Calculated properties

r²SCAN+rVV10 shifted to the HSE06 gap run on C14H13N3O8 (P-1) finished: refractive index at 589 nm (at 39° from b) = 1.56, refractive index at 589 nm (at 24° from c) = 2.10, refractive index at 589 nm (at 38° from a) = 2.69
r²SCAN shifted to the HSE06 gap with spin–orbit coupling run on At2Ge (P-3m1) finished: refractive index at 589 nm (across c) = 4.51, refractive index at 589 nm (along c) = 3.75
r²SCAN shifted to the HSE06 gap run on Mg4N5Pu (I4/m) finished: refractive index at 589 nm (across c) = 3.11, refractive index at 589 nm (along c) = 3.09
r²SCAN+U+rVV10 shifted to the HSE06 gap run on Al2Br6I2Ti (C2/m) finished: refractive index at 589 nm (along b) = 1.83, refractive index at 589 nm (at 6° from a) = 1.92, refractive index at 589 nm (nearly perpendicular to the ab plane) = 1.97
r²SCAN+U+rVV10 shifted to the HSE06 gap run on Cl8CrNa2Tl (P2/m) finished: refractive index at 589 nm (at 37° from a) = 1.90, refractive index at 589 nm (along b) = 2.02, refractive index at 589 nm (at 40° from c) = 2.04
r²SCAN+rVV10 shifted to the HSE06 gap run on Au2Se3 (C2/c) finished: refractive index at 589 nm (along b) = 4.18, refractive index at 589 nm (perpendicular to the ab plane) = 3.22, refractive index at 589 nm (along a) = 4.35
r²SCAN+rVV10 shifted to the HSE06 gap run on Cl4FGaK2 (P4/mmm) finished: refractive index at 589 nm (across c) = 1.67, refractive index at 589 nm (along c) = 1.59
r²SCAN+rVV10 shifted to the HSE06 gap run on AgAlP2S6 (C2) finished: refractive index at 589 nm (perpendicular to the ab plane) = 2.34, refractive index at 589 nm (along a) = 2.79, refractive index at 589 nm (along b) = 2.79
r²SCAN+rVV10 shifted to the HSE06 gap run on NaTl2PaTe4 (P2/m) finished: refractive index at 589 nm (at 33° from a) = 3.25, refractive index at 589 nm (along b) = 3.80, refractive index at 589 nm (at 15° from c) = 3.93
r²SCAN+U+rVV10 shifted to the HSE06 gap run on C2O6V (P-1) finished: refractive index at 589 nm (at 14° from c) = 1.78, refractive index at 589 nm (at 56° from b) = 2.16, refractive index at 589 nm (at 30° from a) = 2.34
r²SCAN+rVV10 shifted to the HSE06 gap run on RbAuThS3 (Cmcm) finished: refractive index at 589 nm (along a) = 2.59, refractive index at 589 nm (along b) = 2.36, refractive index at 589 nm (along c) = 2.63
r²SCAN shifted to the HSE06 gap run on O3PtRa (P63mc) finished: refractive index at 589 nm (across c) = 2.13, refractive index at 589 nm (along c) = 2.43
r²SCAN+rVV10 shifted to the HSE06 gap run on AcCeNa2S4 (P2/m) finished: refractive index at 589 nm (perpendicular to the bc plane) = 2.02, refractive index at 589 nm (along b) = 2.13, refractive index at 589 nm (along c) = 2.13
r²SCAN+U shifted to the HSE06 gap run on RbMnHP3O10 (C2) finished: refractive index at 589 nm (nearly perpendicular to the bc plane) = 1.55, refractive index at 589 nm (along b) = 1.65, refractive index at 589 nm (at 7° from c) = 1.67
r²SCAN+rVV10 shifted to the HSE06 gap run on C9H10ClNO (P-1) finished: refractive index at 589 nm (at 12° from b) = 1.55, refractive index at 589 nm (nearly perpendicular to the bc plane) = 2.01, refractive index at 589 nm (along c) = 2.21
r²SCAN shifted to the HSE06 gap run on Cs3PdH7 (P4/mbm) finished: refractive index at 589 nm (across c) = 1.87, refractive index at 589 nm (along c) = 1.89
r²SCAN+U+rVV10 shifted to the HSE06 gap run on Cl6UV (C2/m) finished: refractive index at 589 nm (along b) = 1.87, refractive index at 589 nm (at 35° from c) = 1.95, refractive index at 589 nm (at 53° from a) = 2.40
r²SCAN shifted to the HSE06 gap run on BaO6Sc2Sr2 (I4/mmm) finished: refractive index at 589 nm (across c) = 1.92, refractive index at 589 nm (along c) = 1.98
r²SCAN shifted to the HSE06 gap run on BaSO4-type BH4Na finished: refractive index at 589 nm (along a) = 1.58, refractive index at 589 nm (along b) = 1.59, refractive index at 589 nm (along c) = 1.58 [measured: BH4Na (Fm-3m): refractive index = 1.547 (at 589 nm); BH4Na (cubic, Fm-3m): refractive index = 1.542 (at 589 nm)]
r²SCAN+U+rVV10 shifted to the HSE06 gap run on Rb3MnCl6 (P21/c) finished: refractive index at 589 nm (along b) = 1.69, refractive index at 589 nm (at 3° from c) = 1.76, refractive index at 589 nm (nearly perpendicular to the bc plane) = 1.80
r²SCAN shifted to the HSE06 gap run on LiO12Te3V (P2) finished: refractive index at 589 nm (at 3° from a) = 2.13, refractive index at 589 nm (along b) = 2.18, refractive index at 589 nm (nearly perpendicular to the ab plane) = 2.23
r²SCAN+U shifted to the HSE06 gap run on CoO7P2Ra (P-1) finished: refractive index at 589 nm (at 13° from b) = 1.68, refractive index at 589 nm (at 22° from c) = 1.69, refractive index at 589 nm (at 29° from a) = 1.71
r²SCAN+U shifted to the HSE06 gap run on Cs3MoF6 (I4/mmm) finished: refractive index at 589 nm (across c) = 1.55, refractive index at 589 nm (along c) = 1.56
r²SCAN+rVV10 shifted to the HSE06 gap run on Ag2BaTe2 (P-1) finished: refractive index at 589 nm (at 46° from b) = 3.31, refractive index at 589 nm (at 44° from b) = 3.51, refractive index at 589 nm (at 42° from a) = 3.68